Calculated properties

The (01-12) facet of CaZrO3 (space group #148) (terminated by O over O and Ca) was studied in r2SCAN, where its O surface-atom displacement along the outward normal, referenced to the slab center equals -0.06 angstrom.